{"compound": "OH-terminated α-cristobalite SiO2(101) (single silanols, 4.9 OH/nm²)", "system": "reaction O-[C3H9Si]* + Ru(EtCp)2 → O-Ru(EtCp)* + [C3H9Si]EtCp (Ru(EtCp)2 = bis(ethylcyclopentadienyl)ruthenium) at a full inhibitor layer of (dimethylamino)trimethylsilane (bound by SiMe3(NMe2) + H* → SiC3H9* + C2H7N; 2.5 per nm²), 1.63 nm² cell, gas at 10 Pa", "method": "transition-state theory on optB88-vdW//r²SCAN+rVV10", "remark": "not checked against measurements; from a constrained structure, not a true saddle; with estimated vibrations", "log10(k/s⁻¹) from the adsorbed state at 250 °C": -38.5}
{"compound": "clean Mo(110)", "system": "reaction MoCl5 → MoCl4* + Cl* at a full inhibitor layer of HCOOH (bound by HCOOH → CHO2* + ½ H2; 7.2 per nm²), 1.54 nm² cell, gas at 10 Pa", "method": "transition-state theory on optB88-vdW//r²SCAN+rVV10", "remark": "not checked against measurements; each molecule is taken to wait as the bound ion; the adsorbed precursor is ionized, so this holds only at about one per cell; the inhibitors move aside, over an unknown barrier; with estimated vibrations", "log10(k/s⁻¹) from the adsorbed state at 400 °C": -5.2}
{"compound": "hydroxylated monoclinic ZrO2 (-111) surface with a bridging OH density of 4.5 nm⁻²", "system": "reaction [C2H5O]* + Ru(EtCp)2 → EtCp* + [C2H5O]Ru(EtCp) (Ru(EtCp)2 = bis(ethylcyclopentadienyl)ruthenium) at a full inhibitor layer of ethanol (bound by EtOH + OH* → C2H5O* + H2O; 4.5 per nm²), less one molecule per cell,, 1.33 nm² cell, gas at 10 Pa", "method": "transition-state theory on rev-vdW-DF2//r²SCAN+rVV10", "remark": "not checked against measurements; a higher saddle may lie on the way; from a constrained structure, not a true saddle; the constraint may raise the top; with estimated vibrations", "log10(k/s⁻¹) from the adsorbed state at 250 °C": -23.9}
{"compound": "clean TiN(100)", "system": "reaction imidazole → C3H3N2* + H* (by C-H scission, with the H going to the surface's N), 1.16 nm² cell, gas at 10 Pa", "method": "transition-state theory on rev-vdW-DF2//r²SCAN+rVV10", "remark": "this method missed its lab check on sticking probabilities; its electronic state is in doubt; with estimated vibrations", "log10(k/s⁻¹) from the adsorbed state at 250 °C": 3.1}